Calculations on V_O + H near the interface of a-SiO$_{2}$ on a-InGaZnO$_{4}$ (model 2) (0.5 Å into the amorphous InGaZnO4 from interface 1) with hybrid DFT (HSE06) (remark: one site in one model; includes a wider rearrangement of the stack; a lower structure may be missing; the passivant doesn't stay bonded at the defect; not checked against measurements) yield a binding energy (positive if bound) relative to interstitial H 5.0 Å into the amorphous SiO2 (Fermi level at the VBM of amorphous InGaZnO4) of 0.69 eV.